Calculated properties

- Pb2Sn4S4TeSe (Cm), 2 + 2 superlattice: HSE06 hybrid DFT theoretical E_g 1.4 eV
- Hf3Nb3Sn2 (R32), 1 + 1 superlattice: r2SCAN+D3(BJ)-ATM theoretical E_g 0.0 eV